Computed values

Task: estimate the hybrid DFT (HSE06) result for LiCu3Ge2O6 (C2/m, No. 12).
Answer: enthalpy of formation -1.36 eV/atom